- VCrGa (space group P3m1, #156): r2SCAN nearest neighbours (V–Cr) 2.53 Å, nearest neighbours (Cr–Ga) 2.61 Å
- MgBe2H6 (space group Ibam): r2SCAN nearest neighbours (Be–H) 1.41 Å, nearest neighbours (Mg–H) 1.81 Å
- KHg2RhBr8 (space group P-1): r2SCAN+rVV10 nearest neighbours (Rh–Br) 2.47 Å, nearest neighbours (Hg–Br) 2.61 Å, nearest neighbours (K–Br) 3.18 Å
- Zr6VZn5 (space group Cmmm): r2SCAN nearest neighbours (Zr–Zn) 2.84 Å, nearest neighbours (Zr–V) 2.90 Å